When the (11-20) surface of Ti3MoC4 (R-3m) (7.6 Å film) is calculated with rev-vdW-DF2, the density of states within about 0.2 eV of the Fermi level is 0.389 states/eV per atom.
We ran HSE06 on V3Rh2Pt(110) surface (#123) (3.8-Å-thick slab) and found that its work function is 4.6 eV.
We ran r²SCAN on Ga2AlP3(010) surface (#9) (17.3-Å-thick slab) and found that its electron affinity is 4.2 eV.
When Ag at the Mn position (AgMn) in B2 NiMn (1-in-16 replacement) is calculated with MVS, the density of states within about 0.4 eV of the Fermi level is 0.460 states/eV per atom, the spin polarisation near the Fermi level is -32.99 %, the net spin moment of the cell is 70.34 μB and the largest spin moment on one atom is 3.743 μB.